First-principles data

When MoPRh (P-62m, No. 189) is calculated with DFT-r2SCAN, the mass density is 9.356 g/cc, the average nearest-neighbor distance ⟨dNN⟩ is 2.314 angstrom, the lattice parameter a is 6.017 angstrom, the c is 3.903 angstrom and the avg. NN distance at the Mo site (11 neighbors) is 2.752 angstrom.
We ran DFT-r2SCAN on RhCo3Al4 (P4/mmm) and found that its mass density is 6.834 g/cc, its average nearest-neighbor distance ⟨dNN⟩ is 2.470 angstrom, its lattice parameter a is 2.869 angstrom, its c is 11.44 angstrom and its avg. NN distance at the Rh site (14 neighbors) is 2.695 angstrom.
When Sr2Cu3Sn (R-3m) is calculated with DFT-r2SCAN, the mass density is 6.232 g/cc, the average nearest-neighbor distance ⟨dNN⟩ is 2.947 angstrom, the lattice parameter a is 5.767 angstrom, the c is 13.45 angstrom and the avg. NN distance at the Cu site (12 neighbors) is 3.082 angstrom.
We ran r²SCAN+D3(BJ) on In2MgO6Sn (P-3m1, No. 164) and found that its mass density is 6.145 g/cc, its average nearest-neighbor distance ⟨dNN⟩ is 2.069 angstrom, its lattice parameter a is 3.373 angstrom, its c is 12.85 angstrom and its avg. NN distance at the In site (4 neighbors) is 2.048 angstrom.
When Er2CuAu (Fm-3m) is calculated with DFT-PBEsol, the mass density is 11.74 g/cc, the average nearest-neighbor distance ⟨dNN⟩ is 3.012 angstrom, the lattice parameter a is 6.957 angstrom and the avg. NN distance at the Er site (8 neighbors) is 3.012 angstrom.
When AgBa2N (R3m, No. 160) is calculated with DFT-r2SCAN, the mass density is 5.677 g/cc, the average nearest-neighbor distance ⟨dNN⟩ is 2.948 angstrom, the lattice parameter a is 4.037 angstrom, the c is 24.65 angstrom and the avg. NN distance at the N site (6 neighbors) is 2.767 angstrom.
We ran DFT-PBEsol on BaEuGe4Ir2Ru2 (C222, No. 21) and found that its mass density is 10.24 g/cc, its average nearest-neighbor distance ⟨dNN⟩ is 2.613 angstrom, its lattice parameter a is 5.990 angstrom, its lattice parameter b is 10.54 angstrom, its c is 5.991 angstrom and its mean interatomic distance between barium and its 22 nearest neighbouring atoms is 3.557 angstrom.
We ran DFT-r2SCAN on Sc2InGaN4 (C2/m) and found that its mass density is 6.079 g/cc, its average nearest-neighbor distance ⟨dNN⟩ is 2.206 angstrom, its lattice parameter a is 10.36 angstrom, its lattice parameter b is 3.193 angstrom, its c is 5.549 angstrom and its lattice angle β of the conventional cell is 100.3 degrees.